First-principles data

compound, symmetry, theory, theoretical band gap [eV]
ZnBe(CN₂)₂, "I-42d, #122", HSE06, 4.65